Ti5Si3 in P63/mcm, C on Si's site near Si on Ti's site, replacing one 4d Ti atom by DFT-r2SCAN (remark: probably only metastable against splitting into two defects) => displacement of the C atom from the nearest ideal Si lattice site 0.41 Å